DFT results

crystal; space group; system; theory; remark; net spin moment [μB per atom]
IrRuBaO6; #149; -; r²SCAN; -; 0.11
Ni4PtCo2; #44; -; BEEF-vdW; -; 0.90
FeCrNbTa(1 1 0) surface; #99; 6.5 Å film; PBEsol; -; 0.42
NiIr2O6(0 0 1) surface; #136; 4.6 Å film; HSE12s; -; 0.67
GaCuMn(11-20) surface; #187; 8.1 Å film; HSEsol; -; 1.33
Mn6Cr2ZrHf3; #160; -; LDA; -; 0.23
NiCoGe; -; thin film exposing the (10-10) face, about 11 Å thick (on the ordered crystal's own axes), with Ru for the outermost Co; BEEF-vdW; -; 0.12
MnV2Br6; #12; atomically thin sheet, 2 layers; LDA; not the ground state; 1.22
Pt5Cr(1 1 0) surface; #123; 3.8 Å film; LDA; doubtful: the cells may differ in a second way, such as a distortion that only some of them made, so their differences needn't come from the stated change; 0.11
Ga5Co6Fe(0 1 0) surface; #65; 12.1 Å film; LDA; -; 0.43
Co2SrPAs(1 0 0) surface; #107; 3.8 Å film; PBEsol+SOC; doubtful; 0.23
SnPd2Tm; #225; -; HSE12s; -; 0.52